With PBE0, we obtain for Cs2LiBiCl6 (cesium lithium bismuth chloride) (Fm-3m) (pressurized to 4 GPa) a calculated smallest direct gap of 5.770 eV. Calculations on In3AlN4 (indium aluminum nitride) (Pc) with HSE06@PBE yield a calculated smallest direct gap of 1.407 eV. With PBE+D3(BJ), we obtain for SnSSe (Cm) ((001) in-plane biaxial strain of +1%) a calculated smallest direct gap of 0.704 eV. Calculations on In6PAs5 (Pm) with HSE06 yield a calculated smallest direct gap of 0.529 eV.